[PET-OMAD-S (machine-learned potential)] Al₄CuPt₃ in R3: incompressibility = 165 GPa
[DFT-PBEsol] Mo3SeS5, sheet (remark: doubtful): VBM depth below vacuum = 6.04 eV